Calculated properties

According to r2SCAN+rVV10 with HSE06 band edges, P63/mmc Li3P(0001) on P63mc InN(0001)A has a valence-band offset (Li3P minus InN) of 0.966 eV and a conduction-band offset (Li3P minus InN) of 1.57 eV.